DFT results

compound, system, method, result
"Li–Zr pair (neutral atoms, isolated)", lowest of the calculated electronic states, scalar-relativistic r2SCAN, energy of the HOMO with the atoms 0.8 Å apart -4.51 eV; energy of the HOMO with the atoms 0.9 Å apart -4.45 eV; energy of the HOMO with the atoms 1 Å apart -4.35 eV; energy of the HOMO with the atoms 1.1 Å apart -4.26 eV; energy of the HOMO with the atoms 1.2 Å apart -4.14 eV; energy of the HOMO with the atoms 1.3 Å apart -4.01 eV
free pair of neutral bromine atoms, lowest of the calculated electronic states, scalar-relativistic r2SCAN, energy of the HOMO with the atoms 0.3 Å apart -3.79 eV; energy of the HOMO with the atoms 0.35 Å apart -3.97 eV; energy of the HOMO with the atoms 0.4 Å apart -2.89 eV; energy of the HOMO with the atoms 0.45 Å apart -3.62 eV; energy of the HOMO with the atoms 0.5 Å apart -4.04 eV; energy of the HOMO with the atoms 0.6 Å apart -3.56 eV
"P–Rh pair (neutral atoms, isolated)", lowest of the calculated electronic states, scalar-relativistic r2SCAN, energy of the HOMO with the atoms 1.1 Å apart -4.07 eV; energy of the HOMO with the atoms 1.2 Å apart -4.21 eV; energy of the HOMO with the atoms 1.3 Å apart -4.05 eV; energy of the HOMO with the atoms 1.4 Å apart -4.45 eV; energy of the HOMO with the atoms 1.5 Å apart -4.56 eV; energy of the HOMO with the atoms 1.6 Å apart -4.63 eV
"Al–P pair (neutral atoms, isolated)", lowest of the calculated electronic states, scalar-relativistic r2SCAN, energy of the HOMO with the atoms 0.9 Å apart -6.78 eV; energy of the HOMO with the atoms 1 Å apart -6.74 eV; energy of the HOMO with the atoms 1.1 Å apart -6.77 eV; energy of the HOMO with the atoms 1.2 Å apart -6.87 eV; energy of the HOMO with the atoms 1.3 Å apart -7.02 eV; energy of the HOMO with the atoms 1.4 Å apart -6.72 eV
"Ti–Zn pair (neutral atoms, isolated)", lowest of the calculated electronic states, scalar-relativistic r2SCAN, energy of the HOMO with the atoms 0.5 Å apart -3.92 eV; energy of the HOMO with the atoms 0.6 Å apart -3.22 eV; energy of the HOMO with the atoms 0.7 Å apart -4.17 eV; energy of the HOMO with the atoms 0.8 Å apart -4.17 eV; energy of the HOMO with the atoms 0.9 Å apart -4.16 eV; energy of the HOMO with the atoms 1 Å apart -4.12 eV
"Nb–Tc pair (neutral atoms, isolated)", lowest of the calculated electronic states, scalar-relativistic r2SCAN, energy of the HOMO with the atoms 1.3 Å apart -3.64 eV; energy of the HOMO with the atoms 1.4 Å apart -3.75 eV; energy of the HOMO with the atoms 1.5 Å apart -3.89 eV; energy of the HOMO with the atoms 1.6 Å apart -4.03 eV; energy of the HOMO with the atoms 1.8 Å apart -4.32 eV; energy of the HOMO with the atoms 2 Å apart -4.35 eV
"Sc–Fe pair (neutral atoms, isolated)", lowest of the calculated electronic states, scalar-relativistic r2SCAN, energy of the HOMO with the atoms 0.2 Å apart -4.37 eV; energy of the HOMO with the atoms 0.25 Å apart -3.33 eV; energy of the HOMO with the atoms 0.3 Å apart -4.30 eV; energy of the HOMO with the atoms 0.35 Å apart -3.97 eV; energy of the HOMO with the atoms 0.4 Å apart -4.09 eV; energy of the HOMO with the atoms 0.45 Å apart -4.20 eV
"Si–Se pair (neutral atoms, isolated)", lowest of the calculated electronic states, scalar-relativistic r2SCAN, energy of the HOMO with the atoms 0.2 Å apart -3.99 eV; energy of the HOMO with the atoms 0.25 Å apart -3.31 eV; energy of the HOMO with the atoms 0.3 Å apart -2.98 eV; energy of the HOMO with the atoms 0.35 Å apart -3.70 eV; energy of the HOMO with the atoms 0.4 Å apart -3.58 eV; energy of the HOMO with the atoms 0.45 Å apart -2.90 eV
"Xe–Re pair (neutral atoms, isolated)", lowest of the calculated electronic states, scalar-relativistic r2SCAN, energy of the HOMO with the atoms 0.9 Å apart -4.23 eV; energy of the HOMO with the atoms 1 Å apart -4.36 eV; energy of the HOMO with the atoms 1.1 Å apart -4.33 eV; energy of the HOMO with the atoms 1.2 Å apart -4.36 eV; energy of the HOMO with the atoms 1.3 Å apart -4.87 eV; energy of the HOMO with the atoms 1.4 Å apart -4.82 eV
"V–Ge pair (neutral atoms, isolated)", lowest of the calculated electronic states, scalar-relativistic r2SCAN, energy of the HOMO with the atoms 0.6 Å apart -3.91 eV; energy of the HOMO with the atoms 0.7 Å apart -3.91 eV; energy of the HOMO with the atoms 0.8 Å apart -4.04 eV; energy of the HOMO with the atoms 0.9 Å apart -4.29 eV; energy of the HOMO with the atoms 1 Å apart -3.06 eV; energy of the HOMO with the atoms 1.1 Å apart -3.92 eV
an isolated pair of neutral Ni and Pb atoms, lowest electronic state found, scalar-relativistic r2SCAN, energy of the HOMO with the atoms 0.35 Å apart -3.12 eV; energy of the HOMO with the atoms 0.4 Å apart -4.18 eV; energy of the HOMO with the atoms 0.45 Å apart -4.30 eV; energy of the HOMO with the atoms 0.5 Å apart -4.06 eV; energy of the HOMO with the atoms 0.6 Å apart -4.49 eV; energy of the HOMO with the atoms 0.7 Å apart -5.39 eV
an isolated pair of neutral Rb and Hf atoms, lowest electronic state found, scalar-relativistic r2SCAN, energy of the HOMO with the atoms 2.4 Å apart -2.45 eV; energy of the HOMO with the atoms 2.6 Å apart -2.34 eV; energy of the HOMO with the atoms 2.8 Å apart -2.24 eV; energy of the HOMO with the atoms 3 Å apart -2.14 eV
free pair of neutral scandium atoms, lowest of the calculated electronic states, scalar-relativistic r2SCAN, energy of the HOMO with the atoms 1.8 Å apart -2.43 eV; energy of the HOMO with the atoms 2 Å apart -2.86 eV; energy of the HOMO with the atoms 2.2 Å apart -2.68 eV
"Se–Au pair (neutral atoms, isolated)", lowest of the calculated electronic states, scalar-relativistic r2SCAN, energy of the HOMO with the atoms 0.8 Å apart -3.18 eV; energy of the HOMO with the atoms 0.9 Å apart -5.72 eV; energy of the HOMO with the atoms 1 Å apart -6.04 eV; energy of the HOMO with the atoms 1.1 Å apart -5.65 eV; energy of the HOMO with the atoms 1.2 Å apart -5.42 eV; energy of the HOMO with the atoms 1.3 Å apart -5.28 eV
"Ti–Cd pair (neutral atoms, isolated)", lowest of the calculated electronic states, scalar-relativistic r2SCAN, energy of the HOMO with the atoms 1.3 Å apart -3.79 eV; energy of the HOMO with the atoms 1.4 Å apart -3.54 eV; energy of the HOMO with the atoms 1.5 Å apart -3.89 eV; energy of the HOMO with the atoms 1.6 Å apart -3.83 eV; energy of the HOMO with the atoms 1.8 Å apart -3.77 eV; energy of the HOMO with the atoms 2 Å apart -3.77 eV
an isolated pair of neutral N and Ge atoms, lowest electronic state found, scalar-relativistic r2SCAN, energy of the HOMO with the atoms 1.5 Å apart -7.24 eV
"I–Bi pair (neutral atoms, isolated)", lowest of the calculated electronic states, scalar-relativistic r2SCAN, energy of the HOMO with the atoms 2.6 Å apart -5.19 eV
"Na–Tl pair (neutral atoms, isolated)", lowest of the calculated electronic states, scalar-relativistic r2SCAN, energy of the HOMO with the atoms 0.25 Å apart -2.48 eV; energy of the HOMO with the atoms 0.3 Å apart -3.60 eV; energy of the HOMO with the atoms 0.35 Å apart -4.32 eV; energy of the HOMO with the atoms 0.4 Å apart -5.21 eV; energy of the HOMO with the atoms 0.45 Å apart -4.82 eV; energy of the HOMO with the atoms 0.5 Å apart -5.75 eV
"Mn–Cd pair (neutral atoms, isolated)", lowest of the calculated electronic states, scalar-relativistic r2SCAN, energy of the HOMO with the atoms 2.2 Å apart -3.16 eV; energy of the HOMO with the atoms 2.4 Å apart -3.73 eV; energy of the HOMO with the atoms 2.6 Å apart -3.86 eV; energy of the HOMO with the atoms 2.8 Å apart -3.98 eV; energy of the HOMO with the atoms 3 Å apart -4.09 eV
"Kr–Hf pair (neutral atoms, isolated)", lowest of the calculated electronic states, scalar-relativistic r2SCAN, energy of the HOMO with the atoms 2.4 Å apart -3.05 eV; energy of the HOMO with the atoms 2.6 Å apart -3.38 eV; energy of the HOMO with the atoms 2.8 Å apart -3.46 eV; energy of the HOMO with the atoms 3 Å apart -3.52 eV; energy of the HOMO with the atoms 3.25 Å apart -3.57 eV; energy of the HOMO with the atoms 3.5 Å apart -3.61 eV
"Be–Zr pair (neutral atoms, isolated)", lowest of the calculated electronic states, scalar-relativistic r2SCAN, energy of the HOMO with the atoms 0.8 Å apart -4.99 eV; energy of the HOMO with the atoms 0.9 Å apart -4.89 eV; energy of the HOMO with the atoms 1 Å apart -4.78 eV; energy of the HOMO with the atoms 1.1 Å apart -4.69 eV; energy of the HOMO with the atoms 1.2 Å apart -4.64 eV; energy of the HOMO with the atoms 1.3 Å apart -4.64 eV
"Ne–Fe pair (neutral atoms, isolated)", lowest of the calculated electronic states, scalar-relativistic r2SCAN, energy of the HOMO with the atoms 0.15 Å apart -5.81 eV; energy of the HOMO with the atoms 0.2 Å apart -5.72 eV; energy of the HOMO with the atoms 0.25 Å apart -5.85 eV; energy of the HOMO with the atoms 0.3 Å apart -6.04 eV; energy of the HOMO with the atoms 0.35 Å apart -4.86 eV; energy of the HOMO with the atoms 0.4 Å apart -5.86 eV
"Ni–In pair (neutral atoms, isolated)", lowest of the calculated electronic states, scalar-relativistic r2SCAN, energy of the HOMO with the atoms 0.3 Å apart -3.44 eV; energy of the HOMO with the atoms 0.35 Å apart -3.28 eV; energy of the HOMO with the atoms 0.4 Å apart -6.27 eV; energy of the HOMO with the atoms 0.45 Å apart -5.97 eV; energy of the HOMO with the atoms 0.5 Å apart -5.18 eV; energy of the HOMO with the atoms 0.6 Å apart -4.31 eV
"La–Pt pair (neutral atoms, isolated)", lowest of the calculated electronic states, scalar-relativistic r2SCAN, energy of the HOMO with the atoms 0.4 Å apart -4.37 eV; energy of the HOMO with the atoms 0.45 Å apart -4.48 eV; energy of the HOMO with the atoms 0.5 Å apart -3.73 eV; energy of the HOMO with the atoms 0.6 Å apart -4.64 eV; energy of the HOMO with the atoms 0.7 Å apart -2.74 eV; energy of the HOMO with the atoms 0.8 Å apart -2.56 eV